Relaxed structures from a DFT study of interstitial Li at the Ga core of the 30° Shockley partial in GaP (F-43m)

They can include metastable forms and reference structures, such as a clean host or a free molecule. Learned potentials proposed many of the starting structures, and made any amorphous part.

The defect in the perfect supercell (Ga288LiP288), relaxed in r2SCAN:
577
Lattice="20.0321 -18.8864 0 20.0321 18.8864 0 0 0 15.4207" pbc="T T T"
P 20.031 -16.526 -0.001
Ga 22.258 -15.741 0
P 15.582 -13.373 -0.002
P 22.254 -13.381 0.001
Ga 17.808 -12.588 0
Ga 24.479 -12.6 0.002
P 17.806 -10.228 0
P 24.472 -10.238 0.003
Ga 26.698 -9.475 0.003
Ga 13.354 -9.442 -0.001
Ga 20.03 -9.442 0.002
P 13.354 -7.082 0
P 20.029 -7.082 0.002
P 26.631 -7.109 0.003
Ga 8.903 -6.295 -0.001
Ga 15.579 -6.295 0.001
Ga 22.251 -6.293 0.003
Ga 28.803 -6.341 0.002
Li 31.158 -5.505 -0.001
P 8.903 -3.934 0
P 15.58 -3.934 0.002
P 22.256 -3.934 0.002
P 28.942 -3.939 0
Ga 11.129 -3.148 0.001
Ga 17.805 -3.148 0.002
Ga 24.477 -3.144 0.002
Ga 31.16 -3.007 -0.001
P 4.452 -0.787 -0.001
P 11.129 -0.787 0.001
P 17.806 -0.787 0.002
P 24.482 -0.785 0
Ga 6.678 -0.001 0
Ga 13.355 -0.002 0.002
Ga 20.031 0 0.002
Ga 26.704 0.005 -0.001
P 6.677 2.36 0.001
P 13.355 2.36 0.002
P 20.032 2.36 0.001
Ga 8.903 3.143 0.002
Ga 15.582 3.144 0.002
Ga 22.257 3.149 0
P 8.903 5.506 0.003
P 15.583 5.506 0.002
P 22.258 5.509 -0.001
Ga 11.129 6.283 0.002
Ga 17.809 6.293 0
P 11.13 8.649 0.002
P 17.809 8.655 0
Ga 13.351 9.432 0.001
P 13.348 11.809 0
Ga 18.92 -15.738 1.927
P 18.918 -13.378 1.928
P 25.596 -13.378 1.93
Ga 14.468 -12.588 1.927
Ga 21.143 -12.592 1.929
P 14.467 -10.228 1.927
P 21.142 -10.231 1.93
P 27.822 -10.231 1.933
Ga 10.015 -9.441 1.926
Ga 16.692 -9.442 1.928
Ga 23.366 -9.446 1.933
P 10.016 -7.081 1.927
P 16.692 -7.082 1.929
P 23.356 -7.084 1.934
P 30.052 -7.077 1.922
Ga 12.241 -6.295 1.928
Ga 18.916 -6.295 1.93
P 5.565 -3.934 1.926
P 12.242 -3.934 1.928
P 18.918 -3.935 1.93
P 25.595 -3.932 1.928
P 32.27 -3.94 1.92
Ga 7.791 -3.148 1.927
Ga 14.467 -3.148 1.929
Ga 21.142 -3.147 1.931
Ga 27.819 -3.146 1.938
Ga 34.511 -3.146 1.921
P 1.114 -0.786 1.926
P 7.79 -0.787 1.928
P 14.468 -0.787 1.93
P 21.144 -0.787 1.929
P 27.819 -0.787 1.925
P 34.5 -0.787 1.927
Ga 3.34 0 1.927
Ga 10.016 -0.002 1.929
Ga 16.693 -0.002 1.93
Ga 23.368 0.002 1.929
Ga 30.033 0.022 1.948
Ga 36.73 0.002 1.926
P 3.339 2.361 1.928
P 10.016 2.36 1.93
P 16.694 2.359 1.929
P 23.37 2.362 1.927
P 30.045 2.375 1.929
P 36.725 2.362 1.926
Ga 5.565 3.146 1.929
Ga 12.243 3.143 1.93
Ga 18.92 3.146 1.929
Ga 25.594 3.15 1.927
Ga 32.275 3.154 1.928
P 12.243 5.506 1.931
P 18.92 5.507 1.928
P 25.596 5.51 1.926
P 32.273 5.513 1.926
Ga 7.791 6.29 1.931
Ga 14.469 6.289 1.928
Ga 21.146 6.295 1.927
Ga 27.821 6.299 1.926
P 14.471 8.654 1.926
P 21.146 8.656 1.926
P 27.822 8.659 1.925
Ga 10.018 9.432 1.926
Ga 16.699 9.439 1.927
Ga 23.372 9.444 1.925
P 16.696 11.801 1.924
P 23.372 11.804 1.925
Ga 18.925 12.592 1.924
Ga 25.598 12.592 1.925
P 18.921 14.952 1.925
Ga 21.149 15.74 1.925
Ga 25.571 -6.289 1.953
Ga 32.34 -6.342 2.038
P 20.032 -16.525 3.854
Ga 22.259 -15.739 3.855
P 15.58 -13.377 3.854
P 22.257 -13.378 3.856
Ga 17.806 -12.59 3.855
Ga 24.483 -12.593 3.858
P 11.128 -10.228 3.854
P 17.805 -10.23 3.856
P 24.482 -10.231 3.858
Ga 13.354 -9.442 3.855
Ga 20.029 -9.443 3.858
Ga 26.706 -9.447 3.861
P 13.354 -7.081 3.855
P 20.026 -7.083 3.859
P 26.709 -7.084 3.859
Ga 8.903 -6.295 3.854
Ga 15.579 -6.295 3.857
Ga 22.248 -6.294 3.863
Ga 28.929 -6.288 3.862
P 8.903 -3.934 3.855
P 15.58 -3.934 3.857
P 22.256 -3.934 3.857
P 28.931 -3.932 3.86
P 35.612 -3.932 3.853
Ga 4.453 -3.147 3.854
Ga 11.129 -3.148 3.856
Ga 17.805 -3.148 3.857
Ga 24.479 -3.144 3.859
Ga 31.151 -3.145 3.86
P 4.452 -0.787 3.854
P 11.129 -0.787 3.857
P 17.806 -0.788 3.857
P 24.481 -0.785 3.856
P 31.162 -0.786 3.854
P 37.84 -0.785 3.853
Ga 0.003 0.002 3.853
Ga 6.678 -0.001 3.855
Ga 13.355 -0.002 3.857
Ga 20.031 0 3.857
Ga 26.704 0.002 3.857
Ga 33.388 0.005 3.855
P 6.677 2.36 3.857
P 13.355 2.359 3.858
P 20.032 2.36 3.856
P 26.708 2.362 3.854
P 33.387 2.363 3.853
Ga 8.903 3.144 3.857
Ga 15.581 3.144 3.856
Ga 22.257 3.148 3.855
Ga 28.93 3.157 3.858
Ga 35.614 3.15 3.853
P 8.903 5.507 3.858
P 15.582 5.506 3.856
P 22.258 5.509 3.854
P 28.933 5.514 3.854
Ga 11.128 6.289 3.857
Ga 17.808 6.292 3.855
Ga 24.483 6.297 3.853
Ga 31.16 6.299 3.854
P 11.127 8.655 3.858
P 17.809 8.655 3.854
P 24.484 8.657 3.853
Ga 13.361 9.409 3.863
Ga 20.035 9.443 3.853
Ga 26.709 9.445 3.853
P 13.395 11.775 3.918
P 20.034 11.804 3.852
P 26.71 11.805 3.853
Ga 15.614 12.597 3.861
Ga 22.261 12.592 3.852
P 22.259 14.952 3.853
Ga 17.811 15.742 3.852
Ga 18.92 -15.737 5.782
P 18.919 -13.377 5.783
P 25.596 -13.378 5.785
Ga 14.467 -12.589 5.782
Ga 21.144 -12.591 5.784
P 14.466 -10.229 5.782
P 21.144 -10.23 5.785
P 27.822 -10.232 5.786
Ga 10.015 -9.441 5.781
Ga 16.692 -9.442 5.784
Ga 23.368 -9.443 5.786
P 10.015 -7.081 5.782
P 16.691 -7.082 5.785
P 23.37 -7.082 5.785
P 30.046 -7.085 5.784
Ga 12.241 -6.295 5.783
Ga 18.915 -6.295 5.787
Ga 25.593 -6.294 5.788
Ga 32.265 -6.289 5.806
P 5.565 -3.934 5.781
P 12.242 -3.934 5.784
P 18.918 -3.934 5.785
P 25.594 -3.934 5.785
P 32.275 -3.932 5.781
Ga 7.791 -3.148 5.782
Ga 14.467 -3.148 5.784
Ga 21.143 -3.147 5.785
Ga 27.815 -3.143 5.789
Ga 34.502 -3.144 5.783
P 1.114 -0.786 5.781
P 7.79 -0.787 5.783
P 14.468 -0.787 5.785
P 21.144 -0.787 5.785
P 27.821 -0.785 5.782
P 34.501 -0.785 5.78
Ga 3.34 0 5.782
Ga 10.016 -0.002 5.784
Ga 16.693 -0.002 5.784
Ga 23.368 0.002 5.784
Ga 30.045 0.003 5.783
Ga 36.728 0.003 5.781
P 3.339 2.361 5.783
P 10.016 2.36 5.785
P 16.694 2.359 5.784
P 23.37 2.362 5.783
P 30.048 2.363 5.78
P 36.726 2.362 5.781
Ga 5.565 3.146 5.784
Ga 12.242 3.144 5.785
Ga 18.92 3.146 5.784
Ga 25.594 3.15 5.782
Ga 32.273 3.151 5.781
P 12.242 5.507 5.785
P 18.921 5.507 5.782
P 25.596 5.51 5.781
P 32.273 5.51 5.781
Ga 7.789 6.292 5.786
Ga 14.471 6.284 5.787
Ga 21.146 6.295 5.782
Ga 27.82 6.299 5.782
P 14.475 8.645 5.791
P 21.147 8.656 5.78
P 27.821 8.659 5.781
Ga 10.014 9.439 5.787
Ga 16.7 9.438 5.783
Ga 23.372 9.444 5.78
P 16.706 11.801 5.788
P 23.373 11.804 5.779
Ga 18.931 12.592 5.783
Ga 25.598 12.592 5.78
P 18.921 14.952 5.78
Ga 21.148 15.74 5.78
P 20.032 -16.525 7.709
Ga 22.258 -15.739 7.71
P 15.58 -13.376 7.709
P 22.257 -13.377 7.711
Ga 17.806 -12.59 7.71
Ga 24.483 -12.592 7.712
P 11.128 -10.229 7.709
P 17.806 -10.229 7.711
P 24.483 -10.231 7.713
Ga 13.354 -9.442 7.71
Ga 20.031 -9.443 7.712
Ga 26.707 -9.445 7.713
P 13.353 -7.082 7.71
P 20.031 -7.082 7.713
P 26.708 -7.084 7.713
Ga 8.903 -6.295 7.709
Ga 15.578 -6.295 7.712
Ga 22.256 -6.295 7.713
Ga 28.929 -6.294 7.712
P 8.903 -3.934 7.71
P 15.58 -3.934 7.712
P 22.256 -3.934 7.713
P 28.935 -3.934 7.711
P 35.615 -3.933 7.708
Ga 4.453 -3.147 7.709
Ga 11.129 -3.148 7.711
Ga 17.805 -3.148 7.713
Ga 24.479 -3.145 7.712
Ga 31.157 -3.141 7.709
P 4.452 -0.786 7.71
P 11.129 -0.787 7.712
P 17.806 -0.787 7.713
P 24.482 -0.786 7.711
P 31.162 -0.784 7.708
P 37.839 -0.786 7.708
Ga 0.002 0.002 7.708
Ga 6.678 -0.001 7.711
Ga 13.355 -0.002 7.712
Ga 20.031 0 7.712
Ga 26.705 0.004 7.71
Ga 33.388 0.004 7.708
P 6.678 2.361 7.712
P 13.355 2.36 7.713
P 20.032 2.361 7.711
P 26.708 2.363 7.709
P 33.387 2.363 7.708
Ga 8.903 3.145 7.712
Ga 15.582 3.141 7.712
Ga 22.257 3.149 7.71
Ga 28.933 3.15 7.708
Ga 35.613 3.15 7.708
P 8.903 5.507 7.713
P 15.585 5.501 7.712
P 22.258 5.509 7.71
P 28.934 5.51 7.708
Ga 11.129 6.291 7.713
Ga 17.81 6.291 7.711
Ga 24.483 6.296 7.708
Ga 31.16 6.298 7.708
P 11.129 8.654 7.713
P 17.811 8.653 7.71
P 24.484 8.657 7.708
Ga 13.354 9.436 7.711
Ga 20.037 9.442 7.709
Ga 26.709 9.446 7.708
P 13.362 11.799 7.71
P 20.041 11.803 7.708
P 26.709 11.806 7.708
Ga 15.588 12.595 7.709
Ga 22.265 12.592 7.708
P 22.259 14.953 7.708
Ga 17.811 15.741 7.707
Ga 18.92 -15.737 9.636
P 18.919 -13.377 9.638
P 25.596 -13.378 9.64
Ga 14.467 -12.589 9.636
Ga 21.145 -12.591 9.639
P 14.467 -10.229 9.637
P 21.144 -10.23 9.639
P 27.822 -10.231 9.64
Ga 10.015 -9.441 9.636
Ga 16.692 -9.442 9.638
Ga 23.369 -9.443 9.639
P 10.015 -7.081 9.637
P 16.691 -7.082 9.639
P 23.37 -7.082 9.641
P 30.047 -7.084 9.64
Ga 12.241 -6.295 9.638
Ga 18.916 -6.295 9.638
Ga 25.594 -6.294 9.638
Ga 32.266 -6.289 9.615
P 5.565 -3.934 9.636
P 12.242 -3.934 9.639
P 18.918 -3.934 9.64
P 25.594 -3.934 9.639
P 32.276 -3.931 9.637
Ga 7.791 -3.148 9.637
Ga 14.467 -3.148 9.639
Ga 21.143 -3.147 9.64
Ga 27.815 -3.142 9.632
Ga 34.503 -3.143 9.633
P 1.114 -0.786 9.636
P 7.79 -0.787 9.638
P 14.468 -0.787 9.64
P 21.144 -0.787 9.639
P 27.821 -0.784 9.636
P 34.501 -0.785 9.635
Ga 3.34 0.001 9.637
Ga 10.016 -0.002 9.639
Ga 16.693 -0.002 9.64
Ga 23.368 0.002 9.637
Ga 30.045 0.004 9.633
Ga 36.728 0.003 9.634
P 3.339 2.361 9.638
P 10.016 2.36 9.64
P 16.694 2.359 9.641
P 23.37 2.362 9.637
P 30.048 2.363 9.636
P 36.726 2.363 9.636
Ga 5.565 3.147 9.639
Ga 12.242 3.145 9.64
Ga 18.92 3.146 9.639
Ga 25.594 3.15 9.636
Ga 32.273 3.151 9.634
P 12.243 5.507 9.64
P 18.921 5.507 9.639
P 25.596 5.51 9.636
P 32.273 5.511 9.636
Ga 7.789 6.292 9.64
Ga 14.471 6.284 9.637
Ga 21.146 6.295 9.637
Ga 27.82 6.299 9.634
P 14.475 8.646 9.632
P 21.147 8.656 9.637
P 27.821 8.659 9.635
Ga 10.014 9.44 9.638
Ga 16.701 9.439 9.637
Ga 23.372 9.444 9.636
P 16.707 11.801 9.629
P 23.373 11.805 9.637
Ga 18.931 12.592 9.633
Ga 25.598 12.592 9.636
P 18.921 14.953 9.635
Ga 21.148 15.74 9.636
P 13.396 11.777 11.502
P 20.032 -16.525 11.564
Ga 22.259 -15.738 11.565
P 15.58 -13.376 11.564
P 22.258 -13.377 11.566
Ga 17.806 -12.59 11.565
Ga 24.483 -12.593 11.567
P 11.128 -10.228 11.564
P 17.805 -10.23 11.566
P 24.483 -10.231 11.567
Ga 13.354 -9.441 11.564
Ga 20.029 -9.443 11.566
Ga 26.706 -9.446 11.565
P 13.354 -7.081 11.565
P 20.027 -7.083 11.566
P 26.71 -7.084 11.567
Ga 8.903 -6.295 11.565
Ga 15.579 -6.295 11.566
Ga 22.249 -6.294 11.563
Ga 28.93 -6.287 11.56
P 8.903 -3.934 11.565
P 15.58 -3.934 11.567
P 22.257 -3.934 11.568
P 28.932 -3.932 11.561
P 35.614 -3.932 11.562
Ga 4.453 -3.147 11.564
Ga 11.129 -3.148 11.566
Ga 17.805 -3.148 11.568
Ga 24.48 -3.144 11.564
Ga 31.152 -3.144 11.558
P 4.452 -0.786 11.565
P 11.129 -0.787 11.567
P 17.806 -0.788 11.568
P 24.481 -0.785 11.566
P 31.162 -0.785 11.562
P 37.84 -0.785 11.562
Ga 0.003 0.002 11.563
Ga 6.678 -0.001 11.566
Ga 13.355 -0.002 11.567
Ga 20.031 0 11.567
Ga 26.704 0.003 11.562
Ga 33.388 0.006 11.56
P 6.677 2.36 11.566
P 13.356 2.36 11.567
P 20.032 2.36 11.567
P 26.708 2.362 11.564
P 33.387 2.363 11.562
Ga 8.903 3.144 11.567
Ga 15.581 3.145 11.568
Ga 22.257 3.148 11.565
Ga 28.931 3.157 11.558
Ga 35.614 3.15 11.563
P 8.903 5.507 11.567
P 15.582 5.507 11.568
P 22.258 5.509 11.565
P 28.933 5.515 11.561
Ga 11.128 6.29 11.568
Ga 17.808 6.293 11.566
Ga 24.483 6.297 11.564
Ga 31.16 6.299 11.562
P 11.128 8.656 11.567
P 17.809 8.655 11.565
P 24.484 8.657 11.563
Ga 13.361 9.41 11.559
Ga 20.036 9.443 11.564
Ga 26.709 9.445 11.563
P 20.034 11.804 11.564
P 26.71 11.805 11.564
Ga 15.615 12.598 11.556
Ga 22.261 12.592 11.564
P 22.259 14.952 11.563
Ga 17.812 15.742 11.563
Ga 32.34 -6.341 13.382
Ga 18.92 -15.738 13.491
P 18.918 -13.378 13.493
P 25.596 -13.378 13.495
Ga 14.468 -12.588 13.491
Ga 21.143 -12.592 13.493
P 14.467 -10.228 13.492
P 21.142 -10.231 13.494
P 27.823 -10.23 13.494
Ga 10.015 -9.441 13.491
Ga 16.692 -9.442 13.493
Ga 23.366 -9.446 13.492
P 10.016 -7.081 13.492
P 16.692 -7.082 13.494
P 23.357 -7.084 13.492
P 30.052 -7.076 13.501
Ga 12.241 -6.295 13.493
Ga 18.916 -6.295 13.495
Ga 25.571 -6.289 13.473
P 5.565 -3.934 13.492
P 12.242 -3.934 13.494
P 18.918 -3.935 13.495
P 25.595 -3.932 13.496
P 32.271 -3.939 13.498
Ga 7.791 -3.148 13.493
Ga 14.467 -3.148 13.495
Ga 21.142 -3.147 13.495
Ga 27.819 -3.145 13.483
Ga 34.511 -3.146 13.494
P 1.114 -0.786 13.491
P 7.79 -0.787 13.493
P 14.468 -0.787 13.495
P 21.144 -0.787 13.495
P 27.819 -0.786 13.493
P 34.5 -0.787 13.488
Ga 3.34 0 13.492
Ga 10.016 -0.002 13.494
Ga 16.693 -0.002 13.495
Ga 23.368 0.002 13.493
Ga 30.033 0.023 13.468
Ga 36.73 0.002 13.489
P 3.339 2.361 13.493
P 10.016 2.36 13.495
P 16.694 2.359 13.495
P 23.37 2.362 13.493
P 30.045 2.376 13.487
P 36.725 2.362 13.491
Ga 5.565 3.146 13.494
Ga 12.243 3.143 13.495
Ga 18.92 3.146 13.494
Ga 25.594 3.15 13.491
Ga 32.275 3.155 13.488
P 12.243 5.506 13.495
P 18.921 5.508 13.493
P 25.596 5.51 13.491
P 32.273 5.513 13.49
Ga 7.791 6.291 13.495
Ga 14.47 6.289 13.496
Ga 21.146 6.295 13.492
Ga 27.821 6.299 13.49
P 14.471 8.655 13.496
P 21.146 8.656 13.492
P 27.822 8.659 13.491
Ga 10.018 9.433 13.499
Ga 16.7 9.439 13.492
Ga 23.372 9.444 13.491
P 16.696 11.802 13.494
P 23.372 11.804 13.491
Ga 18.926 12.592 13.492
Ga 25.598 12.592 13.491
P 18.922 14.952 13.49
Ga 21.149 15.74 13.49
P 11.128 -10.228 15.419
P 35.619 -3.933 15.418
Ga 4.453 -3.147 15.419
P 37.839 -0.785 15.418
P 31.16 -0.703 15.418
Ga 0.003 0.001 15.419
Ga 33.413 0.022 15.418
P 26.708 2.363 15.419
P 33.391 2.375 15.418
Ga 28.93 3.155 15.418
Ga 35.619 3.156 15.418
P 28.934 5.513 15.418
Ga 24.483 6.297 15.419
Ga 31.16 6.299 15.418
P 24.484 8.657 15.419
Ga 20.036 9.442 15.419
Ga 26.709 9.445 15.419
P 20.035 11.803 15.418
P 26.71 11.805 15.419
Ga 15.59 12.598 15.419
Ga 22.262 12.592 15.418
P 22.259 14.952 15.418
Ga 17.817 15.743 15.418
